{"formula": "wurtzite aluminum nitride", "case": "Os_Al center, charge 0, spin 1/2, about Cs symmetry, nucleus: Al with 4 N at 1.86 to 1.89 Å, 3.12 Å from the atom with the most spin, mean of 2 alike", "xc": "DD-PBE0 on HSE06 geometries", "²⁷Al nuclear quadrupole coupling constant (NQCC) [MHz]": -2.14, "integrated spin magnetization in the atom's Voronoi volume [electrons]": 0.012}
{"formula": "vacancy-compensated Ca-doped Pca2₁ Hf₀.₅Zr₀.₅O₂, Ca on 6.25% of cation sites and vacancies on 3.12% of O sites", "case": "(001) epitaxial film, -2% biaxial strain, alloy modeled by one Hf₁₅Zr₁₅Ca₂O₆₂ SQS", "xc": "r²SCAN+rVV10", "effective coordination number of Hf": 6.7}
{"formula": "disilicon dinitride oxide", "case": "nitrogen recoil atom, sinoite phase, lattice parameters c < b < a, knock-on atom bound to 3 Si, supercell of 200 atoms at 0 K, launched in the [-0.82 0.89 1] direction, 38° from head-on toward a bonded neighbour, O atom 2.5 Å ahead and 1.0 Å off the launch line", "xc": "r²SCAN molecular dynamics", "maximum excursion d_max of the primary knock-on atom (PKA) following a recoil of 11.9 eV [Å]": 1.28, "maximum excursion d_max of the primary knock-on atom (PKA) following a recoil of 14.3 eV [Å]": 1.49, "maximum excursion d_max of the primary knock-on atom (PKA) following a recoil of 17.2 eV [Å]": 1.81, "maximum excursion d_max of the primary knock-on atom (PKA) following a recoil of 18.8 eV [Å]": 2.07, "maximum excursion d_max of the primary knock-on atom (PKA) following a recoil of 20.6 eV [Å]": 3.61}
{"formula": "LiF(100)", "case": "ligand transfer F* + CH3OH → OCH3* + HF, which hands OCH3 to a top Li atom (originally bonded to 5 F), 1.18 nm² cell", "xc": "rev-vdW-DF2//r²SCAN+rVV10", "remark": "r2SCAN+rVV10 missed its lab check on barriers; a higher saddle may lie on the way; a lower path may exist; the saddle may be that of another motion", "activation energy from the adsorbed state [eV]": 1.65, "TS energy relative to separated reactants [eV]": 1.29, "reverse barrier from the adsorbed products [eV]": 0.66}
{"formula": "one Rh atom filling a single Zr vacancy 4.3 Å beneath the Si-terminated (021) facet of ZrSi₂", "case": "unit-cell axes c < a < b", "xc": "RPBE on rescaled rev-vdW-DF2 geometries", "remark": "the same calculation in rev-vdW-DF2 missed its lab check on pure metals", "reaction energy ΔE for host + Rh(s) → Rh-substituted host + Zr(s) [eV]": 2.43, "impurity segregation energy, E(this site) − E(same site type 4.6 Å deep) [eV]": 0.17}
{"formula": "perovskite SrHfO₃ with 6 Hf replaced by Sn in a supercell of 8 formula units", "case": "one quasirandom arrangement, vanishing stress tensor, sp. gr. P-1", "xc": "r²SCAN+rVV10", "remark": "not checked against measurements", "effective coordination number of Sn": 6, "maximum atomic displacement of Sn relative to its ideal position [Å]": 0.00, "mean bond distance around Hf [Å]": 2.067, "shortest nearest-neighbour bond length at Hf sites [Å]": 2.062, "effective coordination number of Hf": 6, "maximum atomic displacement of Hf relative to its ideal position [Å]": 0.00}
{"formula": "amorphous In-Ga-O with In:Ga = 1:1", "case": "In atom (neighbours O at 2.12, 2.14, 2.15 and 2.23 Å; H at 1.80 Å; nearest metal In at 3.24 Å; 1.8 Å from the defect) at an O vacancy holding two H (charge 0; as two H on metals; the missing O was bonded to 2 In and 2 Ga; nearest metals Ga at 2.2 Å, Ga at 2.2 Å, In at 2.3 Å, In at 2.8 Å and In at 3.4 Å)", "xc": "HSE06 ΔSCF on r²SCAN geometries", "remark": "not checked against measurements; a learned potential made the glass", "XPS chemical shift ΔEb of the In 3d level relative to its mean in the defect-free film [eV]": 0.16}
{"formula": "zinc blende AlN with Ga on 16.7% of the cation sites and Lu on 16.7% of the cation sites", "case": "stress-free, one quasi-random Al32Ga8Lu8N48 cell", "xc": "r²SCAN+rVV10", "remark": "not checked against measurements", "lattice constant a [Å]": 4.505}
{"formula": "HZO", "sg": "Pc", "case": "Sc_Hf center, polar orthorhombic polymorph, (001) planes occupied alternately by hafnium and zirconium, defect with net charge 0, electron spin 1/2 and symmetry close to C1", "xc": "DD-PBE0 on HSE06 geometries", "remark": "a lower, rearranged state exists", "integrated spin density summed over all Hf sites [electrons]": -0.01, "integrated spin density summed over all O sites [electrons]": 1.04, "integrated spin density summed over all Sc sites [electrons]": -0.01, "integrated spin density summed over all Zr sites [electrons]": -0.02}
{"formula": "vacancy-compensated Ga-doped Pca2₁ Hf₀.₇₅Zr₀.₂₅O₂, Ga on 6.25% of cation sites and vacancies on 1.56% of O sites", "case": "cell relaxed to zero stress, single Hf₂₃Zr₇Ga₂O₆₃ SQS, all units switched together via the tetragonal structure", "xc": "r²SCAN+rVV10", "remark": "the tetragonal structure is distorted", "VTS per cation [Å³]": 33.38, "calculated Eg (at the transition state) [eV]": 4.17}
{"formula": "monoclinic hafnium dioxide", "sg": "P2₁/c", "case": "Va_O–Va_Hf complex, 3-fold Hf-coordinated O site, mean distance 2.08 Å, total magnetic moment 1 μB for q = +1 and 0 μB for q = 0", "xc": "HSE06", "remark": "such energies were too low in their lab check", "vertical PL energy, conduction band electron captured by the defect at q = +1 [eV]": 2.64}
{"formula": "zinc-blende InP", "sg": "F-43m", "case": "vacancy of In next to interstitial H, charge -1, spin 1/2, about Cs symmetry, nucleus: In with 4 P at 2.54 to 2.57 Å, 2.56 Å from the atom with the most spin, mean of 2 alike", "xc": "HSE06", "remark": "the isotropic part lacks core polarization", "smallest-magnitude principal value of the ¹¹⁵In hyperfine tensor [MHz]": -95.0, "A(¹¹⁵In) principal value (second largest in magnitude) [MHz]": -99.9, "largest-magnitude principal component of the indium-115 hyperfine interaction [MHz]": -105}
{"formula": "the reaction Ir(cyclo[CCHCHCHCH])(cod)* → Ir(cod)* + cyclo[CCHCHCHCH]* on Ir(100)", "case": "cod: 1,5-cyclooctadiene", "xc": "harmonic transition-state theory on r²SCAN+rVV10//rev-vdW-DF2", "remark": "the same calculation in rev-vdW-DF2 missed its lab check on barriers; only an estimate, as no saddle converged", "lg(k_rev/s⁻¹) at 300 °C, site-normalised, unit coverages": 11.6}
{"formula": "InF3(01-12)", "case": "ligand transfer F* + NbCl5 → Cl* + NbFCl4, which hands Cl to a top In atom (originally bonded to 6 F), 1.17 nm² cell", "xc": "HSE06-D3(BJ)//r²SCAN+rVV10", "remark": "not checked against measurements", "pre-reaction adsorption energy, negative for a bound state [eV]": -1.67, "reaction energy at infinite separation of both reactants and products [eV]": -0.58}
{"formula": "Ca at the Σ5 (001) twist GB in bcc Mo", "case": "1 solute atom per 0.99 nm²", "xc": "r²SCAN", "remark": "not checked against measurements", "E_seg^FS (substitutional site in bulk Mo → as-cleaved surface site, negative = bound) [eV]": -3.97}
{"formula": "amorphous In-Ga-Zn oxide (In:Ga:Zn = 1:2:1)", "case": "Ga atom (bonded to 4 O; 3.40 Å from the defect) at an O vacancy holding one H (charge -1; as H on metal; the missing O was bonded to 1 In, 1 Ga and 1 Zn; nearest metals Zn at 1.7 Å, Ga at 1.9 Å, In at 2.6 Å, Ga at 3.0 Å and Ga at 3.4 Å)", "xc": "r²SCAN", "remark": "such values missed their lab check; a learned potential made the glass; it may ionize in a larger cell; metals trap two of the electrons, and in HSE06 such forms are almost never as stable as charge +1", "⁷¹Ga C_Q [MHz]": 8.6, "quadrupole asymmetry parameter η": 0.86}